r²SCAN+rVV10 predicts that (cyclopentadienyl)trimethoxohafnium adsorbed on a full inhibitor layer of acetylacetone (enol) (bound by Hacac + NH2* → C5H7O2* + NH3; 3.4 per nm²) on amorphous Si3N4 with 4.3 NH2 and 4.3 NH per nm² (1.16 nm² cell) (remark: one patch of a glass that a learned potential made; the slab has a lower form) has a nearest-neighbor distance from the molecule's Hf to inhibitor H of 3.23 Å, an elevation of the precursor's Hf above the highest non-hydrogen atom of the undisturbed layer of 1.6 Å and a Q_Bader(adsorbate) of 0.00 e. r²SCAN with HSE06 band edges + a polaron self-interaction correction predicts that Sn on the Ti site in ordered PbZr0.5Ti0.5O3 in #160 (remark: may be too deep; the host's gap is unsure) has a charge-state transition level (+1/0) referenced to the VBM of 0.20 eV and a donor ionization energy (+1/0) of 3.68 eV. transition-state theory on r²SCAN-D4//PBE0-D3(BJ) predicts that the gas-phase reaction Sn(OEt)4 + HF → SnF(OEt)3 + EtOH (remark: not checked against measurements; the saddle lies below the separated products; the reactants first form a complex; the barrier from the reactants' complex may be much higher) has a log10 k_eff (s⁻¹) per molecule at 100 Pa co-reactant pressure and 300 °C of 6.7 and a log10 k_eff (s⁻¹) per molecule at 100 Pa co-reactant pressure and 400 °C of 6.1. r²SCAN+rVV10 gives the reaction Ga* + F* + HCl(g) → GaCl* + HF(g) at a top Ga atom (originally bonded to 6 F) on GaF3(01-12) at its sixfold site (2.01 nm² cell) (remark: not checked against measurements) an energy change on ligand uptake of -0.21 eV. DFT-PBEsol predicts that a 6-atom Sb cluster on bare α-Al2O3(0001) (lowest form found, unreacted with the surface) (remark: the same calculation in r2SCAN+rVV10 missed its lab check) has a binding energy per atom relative to isolated adatoms (positive = bound) of 1.64 eV, an E_(N−1) + E1 − EN (adsorbed clusters and isolated adatom) of 2.26 eV, a cluster binding energy per atom with respect to atoms in vacuum (> 0 if bound) of 2.81 eV, an E_frag (4 + 2 atoms, fragments adsorbed) of 1.00 eV and an E_frag (3 + 3 atoms, fragments adsorbed) of 1.37 eV. RPBE//rev-vdW-DF2 gives dissociation of adsorbed HCl into Cl* and H* on Mo(110) at a Cl precoverage of 8.0 nm⁻² (1.12 nm² surface supercell) (remark: the layer rearranges into a higher form than its reference, and a lower one may exist; the saddle is mainly another motion than the bond's breaking) a forward activation barrier from the adsorbed reactant of 0.81 eV and an activation energy of the reverse reaction from the separately adsorbed products of 1.51 eV. DD-PBE0 gives N on O's site in amorphous InGaZnO4 of low density (5.53 g/cm³) (at an O site originally bonded to Ga at 1.88 Å, Zn at 1.96 Å, Zn at 2.03 Å, Zn at 2.12 Å, Fermi level at the conduction band minimum, against ½N2 and ½O2) (remark: a learned potential made the glass; not checked against measurements, and a related check on crystals missed; a single hole may be bound too weakly; one site in one model; includes a lasting rearrangement of the glass) a formation energy in charge state 0 of 4.65 eV. HSE06-D3//r²SCAN+rVV10 gives XeF2 on the bare p(2×2)-reconstructed Ge(100) surface with buckled dimers (coverage 0.78 per nm², reacted: split into Xe (unbound) and 2 × F (on Ge), 2 Xe-F bonds opened) (remark: the same calculation in r2SCAN+rVV10 missed its lab check) a ΔE_ads, reactive, from the gas phase (exothermic < 0) of -6.26 eV. HSE06-D3//r²SCAN+rVV10 gives Hf(MeCp)2Me(OMe) adsorbed on α-cristobalite SiO2(101) with 2.4 OSiMe3 and 2.4 OH per nm² (intact molecule, surface coverage 0.61 nm^-2) (remark: not checked against measurements; one of several forms of this termination) an adsorption energy, defined as E(adsorbate/surface) − E(surface) − E(free adsorbate) of -0.81 eV. DFT (r2SCAN) predicts that an isolated [10-10] wire in vacuum, 0.94 nm in diameter, of Ru in #194 (24 atoms/cell, 300 K, I ∥ wire axis, site-projected within atomic spheres) (remark: magnetic here, unlike the bulk, perhaps spuriously; functionals differ widely on its moments) has a fraction of the ballistic conductance carried by undercoordinated atoms of 82.0 %. ωB97M-V//ωB97X-D3(BJ) predicts that the reaction HCO⁺(g) → CO⁺(g) + H(g) (remark: not checked against measurements) has a ΔE of dissociation at 0 K of 6.64 eV. DFT (r2SCAN) predicts that substitutional Be solute on the W site at a coherent (112) twin boundary in W in #229 (remark: not checked against measurements) has an E_seg at the site nearest the fault plane, negative for binding of 0.215 eV and a segregation energy at the lowest-energy site near the fault (negative = bound) of -0.348 eV. optB88-vdW//rev-vdW-DF2 predicts that the reaction Co(EtCp)2(g) + 2 SiH2Cl2(g) → CoSi2(s) + 2 cyclo[C(CHCH3)CHCHCHCH](g) + H2(g) + 4 HCl(g) (remark: this method missed its lab check, putting depositions too far uphill) has a ΔE_rxn (electronic) of 3.76 eV, a free energy change of the reaction at 200 °C, 1 bar of each gas of 0.85 eV, a free energy change of the reaction at 300 °C, 1 bar of each gas of 0.32 eV and a free energy change of the reaction at 400 °C, 1 bar of each gas of -0.21 eV. rev-vdW-DF2//r²SCAN+rVV10 predicts that the reaction H* + H* → H2(g) (recombinative desorption) at neighbouring atoms of two dimers in one row (Si-H and Si-H) on otherwise clean Si(001)-2x1, the first atom's dimer partner being one Sn atom (surface cell area 2.36 nm²) (remark: r2SCAN+rVV10 missed its lab check on barriers) has a barrier height of 1.87 eV and a reverse activation barrier measured from the adsorbed final state of 0.32 eV. hybrid DFT (HSE06) predicts that a substitutional Co dopant in diamond cubic Si (charge -1, spin 1, about Cs symmetry, nucleus: Si with 1 Co at 2.31 Å and 3 Si at 2.33 to 2.38 Å, 2.31 Å from the atom with the most spin, mean of 2 alike) (remark: the isotropic part lacks core polarization) has a ²⁹Si principal hyperfine coupling constant (smallest in magnitude) of 12.2 MHz, a median-magnitude eigenvalue of A(²⁹Si) of 13.3 MHz and a ²⁹Si HF tensor principal value Aii (largest in magnitude) of 18.8 MHz. DFT-PBEsol predicts that LiPd2Sn in #225 (at the r2SCAN equilibrium geometry) (remark: the lattice has imaginary phonons at 295 K in one or more functionals) has an average carrier speed at the Fermi level of 9.14 ×10⁵ m/s.